crystal & case & method & remark & result \\
\hline
a-Si2N2O with mixed termination (1.7 NH2 + 3.4 OH + 3.4 NH per nm²) & reaction O-H* + Hf(MeCp)2Me(OMe) → O-Hf(MeCp)2Me* + MeOH (Hf(MeCp)2Me(OMe) = methoxo(methyl)bis(methylcyclopentadienyl)hafnium), 1.18 nm² surface unit cell, gas-phase pressure of 10 Pa & transition-state theory on HSE06-D3(BJ)//r²SCAN+rVV10 & r2SCAN+rVV10 missed its lab check on sticking probabilities; its edge-sharing tetrahedra may be unusually reactive; one patch of a glass that a learned potential made; the slab has a lower form & Arrhenius activation energy of the reaction from the adsorbed state (250 °C) 0.60 eV; log10 of the rate constant of the reaction from the adsorbed state in s⁻¹ (250 °C) 5.3; log10 of the reverse rate constant in s⁻¹ (250 °C) 12.9; log10 of the reaction probability per collision (250 °C) -2.2 \\
bare (100) face of TiN & reaction ZrCp(NMe2)3 → Zr(C5H5)(NMe2)2* + NMe2* (ZrCp(NMe2)3 = (cyclopentadienyl)tris(dimethylamido)zirconium) at a full inhibitor layer of butanethiol (bound by BuSH → C4H9S* + ½ H2; 5.6 per nm²), 1.78 nm² surface unit cell, gas-phase pressure of 10 Pa & transition-state theory on optB88-vdW//r²SCAN+rVV10 & not checked against measurements; a surface atom is drawn up, over an unknown barrier; from a constrained structure, not a true saddle; its electronic state is in doubt; the final products' energy is unknown; the inhibitors move aside, over an unknown barrier; the reference layer relaxed to a lower form; with estimated vibrations & log10 of the net rate per site in s⁻¹, ignoring competing reactions (150 °C) -71.8; log10 of the net rate per site in s⁻¹, ignoring competing reactions (250 °C) -59.4; log10 of the net rate per site in s⁻¹, ignoring competing reactions (350 °C) -51.0 \\
wurtzite CoO(0001) with 5.7 bridging OH per nm² (a model of cobalt's native oxide) & reaction Ru(acac)2(CO)2 → Ru(acac)(CO)2* + acac* (Ru(acac)2(CO)2 = bis(acetylacetonato)dicarbonylruthenium), 1.40 nm² cell, gas at 10 Pa & transition-state theory on HSE06-D3(BJ)//r²SCAN+rVV10 & r2SCAN+rVV10 missed its lab check on sticking probabilities; a lower path may exist; a lower, reacted state exists & Arrhenius activation energy of the reaction from the adsorbed state (250 °C) 1.10 eV; log10 of the rate constant of the reaction from the adsorbed state in s⁻¹ (250 °C) 1.0; log10 of the reverse rate constant in s⁻¹ (250 °C) -0.8; log10 of the forward rate per site in s⁻¹, ignoring the reverse reaction (250 °C) -4.7 \\
amorphous HfO2 with 6.7×10¹⁴ OH/cm² & reaction O-H* + HfCp(NMe2)3 → O-Hf(C5H5)(NMe2)2* + HNMe2 (HfCp(NMe2)3 = (cyclopentadienyl)tris(dimethylamido)hafnium) at a full inhibitor layer of 1,2,4-triazole (bound by triazole + OH* → C2H2N3* + H2O; 4.2 per nm²), lateral cell area: 1.19 nm² & ωB97M-V//r²SCAN+rVV10 & not checked against measurements; a surface atom is drawn up, over an unknown barrier; one patch of a glass that a learned potential made & reaction energy (from the separated reactants to the adsorbed products) -0.52 eV; reaction energy (from the separated reactants to the separated products) 0.08 eV \\
Ge(100)-(2×1), with one H on each dimer atom & reaction Ge-H* + MoOCl4 → Ge-Cl* + MoHOCl3, 1.28 nm² cell & r²SCAN+rVV10 & this method missed its lab check on barriers; an electron probably moves on adsorption & activation barrier (from the adsorbed state) 0.89 eV \\
bare W(110) surface & reaction WF6 → WF5* + F* at a full inhibitor layer of acetic acid (bound by AcOH → C2H3O2* + ½ H2; 7.4 per nm²), 1.48 nm² surface unit cell, gas-phase pressure of 10 Pa & transition-state theory on optB88-vdW//r²SCAN+rVV10 & not checked against measurements; from a constrained structure, not a true saddle; the adsorbed precursor is ionized, so this holds only at about one per cell; the inhibitors move aside, over an unknown barrier; the product can fall back, so it assumes a further step that takes 1 s; the top may be a constrained point on the way into the layer; with estimated vibrations & log10 of the net rate per site in s⁻¹, ignoring competing reactions (250 °C) -21.2; log10 of the net rate per site in s⁻¹, ignoring competing reactions (400 °C) -16.5; log10 of the net rate per site in s⁻¹, ignoring competing reactions (550 °C) -14.0 \\
amorphous MoO3 with an OH density of 4.1 nm⁻², as a model of native Mo oxide & reaction Hf(MeCp)2Me2 → Hf(MeCp)2Me* + Me* (Hf(MeCp)2Me2 = dimethylbis(methylcyclopentadienyl)hafnium), lateral cell area: 1.46 nm² & optB88-vdW//r²SCAN+rVV10 & r2SCAN+rVV10 missed its lab check on barriers; from a constrained structure, not a true saddle; one patch of a glass that a learned potential made & activation barrier (from the adsorbed state) 0.85 eV; transition-state energy (relative to the separated reactants) -0.30 eV \\
Si(100)-(2×1):OH,H (one pair per dimer, OH confined to one side of the dimer row) & reaction Si-H* + Hf(NEtMe)4 → Si-Hf(NEtMe)3* + HNEtMe (Hf(NEtMe)4 = tetrakis(ethylmethylamido)hafnium), 1.18 nm² surface unit cell, gas-phase pressure of 10 Pa & transition-state theory on ωB97M-V//r²SCAN+rVV10 & r2SCAN+rVV10 missed its lab check on sticking probabilities; crowded by its periodic images; with estimated vibrations & log10 of the net rate per site in s⁻¹, ignoring competing reactions (150 °C) -4.5; log10 of the net rate per site in s⁻¹, ignoring competing reactions (250 °C) -4.7; log10 of the net rate per site in s⁻¹, ignoring competing reactions (350 °C) -4.8; log10 of the net rate per site in s⁻¹, ignoring competing reactions (450 °C) -4.8 \\
clean CoSi2(111) surface with Si-Co-Si trilayer termination & MoCl5 adsorbed on a full inhibitor layer of aniline (bound by aniline → C6H6N* + H*; 3.6 per nm²), less one molecule per cell,, lateral cell area: 1.10 nm² & transition-state theory on optB88-vdW//r²SCAN+rVV10 & not checked against measurements; with estimated vibrations & Arrhenius activation energy of molecular desorption (400 °C) 1.95 eV; log10 of the rate constant of molecular desorption in s⁻¹ (250 °C) 0.1; log10 of the rate constant of molecular desorption in s⁻¹ (400 °C) 4.3; log10 of the rate constant of molecular desorption in s⁻¹ (550 °C) 6.9 \\
bare Ru(0001) surface & reaction Si(OH)(OtBu)3 → C12H27O4Si* + H* (by O-H scission; Si(OH)(OtBu)3 = tris(tert-butoxy)(hydroxy)silane) at a full inhibitor layer of (dimethylamino)trimethylsilane (bound by SiMe3(NMe2) → SiC5H14N* + ½ H2; 1.9 per nm²), less one molecule per cell,, lateral cell area: 1.57 nm² & r²SCAN+rVV10 & an unconfirmed saddle & Bader charge of the reacting O atom at the transition state -1.41 e; Bader charge of the reacting H atom at the transition state 0.15 e \\
amorphous SiO2 with 4.1×10¹⁴ OH/cm² & reaction [C8H17O3P]H* + Hf(NMe2)4 → [C8H17O3P]Hf(NMe2)3* + HNMe2 (Hf(NMe2)4 = tetrakis(dimethylamido)hafnium) at a full inhibitor layer of octylphosphonic acid (bound by OctPO3H2 + OH* → PC8H18O3* + H2O; 4.1 per nm²), less one molecule per cell,, lateral cell area: 1.45 nm² & r²SCAN+rVV10 & not checked against measurements; one patch of a glass that a learned potential made; the reference layer relaxed to a lower form; the slab has a lower form & reaction energy (from the separated reactants to the adsorbed products) -1.54 eV \\
bare Cu(110) surface & tricarbonyl(trimethylenemethane)ruthenium adsorbed on a full inhibitor layer of aniline (bound by aniline → C6H6N* + ½ H2; 3.7 per nm²), less one molecule per cell,, lateral cell area: 1.08 nm² & transition-state theory on r²SCAN+rVV10 & not checked against measurements; with estimated vibrations & Arrhenius activation energy of molecular desorption (250 °C) 0.69 eV; log10 of the prefactor of molecular desorption in s⁻¹ (250 °C) 17.6; log10 of the rate constant of molecular desorption in s⁻¹ (150 °C) 9.3; log10 of the rate constant of molecular desorption in s⁻¹ (250 °C) 10.9; log10 of the rate constant of molecular desorption in s⁻¹ (350 °C) 12.0 \\